DFT results

When a two-dimensional structure of SbInSe₂Te is calculated with DFT-HSE06 (remark: doubtful), the CBM depth below vacuum is 3.9 eV.
We ran optB88-vdW on NaGeSiN₃ (Cm) and found that its calculated band gap is 2.9 eV.
We ran PET-MAD-S 1.6 (machine-learned potential) on ordered ZrSe₁.₂₅S₀.₇₅ (P1) and found that its maximum phonon frequency at Γ (simulation cell) is 336.7 1/cm and its E_mix (ref. ZrS₂ and ZrSe₂, both P21/c) is 14.61 meV/atom.
We ran DFT-PBEsol on Ge7Si (P3m1) and found that its a is 3.993 Å and its cell length c is 13.05 Å.